crystal  symmetry  case  theory  result
triclinic SnP2O3Cl8  #2  (001) surface, a half layer of Cl termination above a half layer of Cl and P  r2SCAN+rVV10  outward displacement of the outermost Cl atoms relative to the slab centre 0.03 Å
La3YO6  R-3  O migration by the vacancy mechanism, charge: -2, path: the easiest  r2SCAN on a learned potential's paths  migration energy ΔEm 0.76 eV
ZnMn2S4  Fd-3m  (111) surface, ending in half a plane of Mn over Zn  r²SCAN  outward displacement of the outermost Mn atoms relative to the slab centre -0.26 Å
rhombohedral Bi3SbTe6  #166  As-on-Te substitution, Wyckoff 6c, x = 0, y = 0, z = 0.21, in the chemical potential limit that most favors the defect  r2SCAN+rVV10 with HSE06 band edges  midgap formation energy 0.38 eV